Calculated properties

According to PET-OMat-S (machine-learned potential), Fe2IrPd2Ni3 [Pmm2, no. 25] has a V/N of 12.8 Å3/atom.
At the DFT (PBEsol) level, ordered Mg0.25Cd0.25Zn0.5O [R3m, no. 160] shows a V/N of 12.8 Å3/atom.
According to DFT (PBE), Li4AgInSn2 [R-3m, no. 166] has a V/N of 18.6 Å3/atom.
At the EAM (force field) level, Fe5Ni3 [C222, no. 21] (-1% biaxial strain in the (001) plane) (remark: doubtful: it relaxed to a cell whose proportions differ from the given one's by over 8%) shows a V/N of 10.7 Å3/atom.